Computed values

OFR2 gives the point defect Al_I× (next to 5 La) in La₃Al₂I₂ (space group P1̄, #2) (28-atom cell, from the pure elements) (remark: doubtful: it includes the strain energy of another functional's geometry) a defect formation energy of 3.80 eV.

r²SCAN0 gives In2TeS4 (space group C2/m) (remark: doubtful: it includes the strain energy of another functional's geometry) an energy of mixing from In2Te5 and In2S5 in the C2/m structure of -166.7 meV/atom.

r2SCAN predicts that the (110) surface of Hf3RhCu2 (space group P4/mmm) (9.2 Å film) has a mean distance to the nearest neighbour of 2.680 Å, a distance between the film's outermost nuclei of 7.121 Å and a shortest distance between two atoms of 2.658 Å.

N12-SX gives the (112̄0) face of MgCd₃STe₃ (space group P3m1, #156) (4.5 Å film) (remark: doubtful: it includes the strain energy of another functional's geometry) a surface energy of 0.15 J/m².

r2SCAN predicts that YScCuS2Te2O14 (space group P1) (remark: doubtful: the cell and its end members may not have kept one structure) has an energy of mixing from Y2CuS2Te2O14 and Sc2CuS2Te2O14 in the P-1 structure of 20.30 meV/atom.

r²SCAN+rVV10 gives the point defect Sb_S (site 2 of 4) in In₇GaSe₄S₄ (space group P3m1, #156) (1 in 12) a substitution energy of 2.50 eV.

HSE06 gives the (100) face of Ca₂Ni₂GaC (space group Immm, #71) (4.0 Å film) a calculated band gap of 0.00 eV.

PET-OMat-S (machine-learned potential) gives Mg6ZnIn2 (space group P-62m) an energy of formation of -0.10 eV per atom.

PBEsol predicts that the (010) face of CaAg₂ZnF₈ (space group C2/m, #12) (10.3 Å film) has a surface energy of 0.31 J/m².

PBEsol predicts that ZrTiMo2C4 (space group C2/m) has an elastic Debye temperature of 773.5 K.

r²SCAN+D3(BJ) predicts that the point defect Heᵢ× in Pt₂CuAl (space group P4/mmm, #123) (32-atom cell) has a density of states within about 0.4 eV of the Fermi level of 0.207 states/eV per atom.

r2SCAN gives the point defect Ag_Mg in Ca₂MgZn₄Ge₃ (space group P4̄m2, #115) (1 in 4) a density of states within about 0.4 eV of the Fermi level of 0.196 states/eV per atom.

WC gives the (110) face of ordered Mg₀.₂Zn₀.₈Pt (space group P4/mmm, #123) (8.1 Å film) a work function of 4.43 eV.

r2SCAN gives ZrCuGe (space group Pnma, #62) a lattice constant a of 6.561 Å, a lattice constant b of 3.995 Å and a lattice constant c of 7.377 Å.

r²SCAN+D3(BJ) predicts that a freestanding sheet of Hf₂TaSn₂Se₁₀ (space group C2/m, #12) (2 layers) has a mean distance to the nearest neighbour of 2.632 Å, a height between the outermost atoms of 9.552 Å and a mean spacing of the layers of 6.198 Å.

r2SCAN predicts that Pt-site vanadium in Pt₂Al₃ (space group P3̄m1, #164) (1 in 18) has a density of states within about 0.4 eV of the Fermi level of 0.216 states/eV per atom, a spin polarisation near the Fermi level of 7.21 %, a net spin moment of the cell of 3.82 μB and a largest spin moment on one atom of 2.645 μB.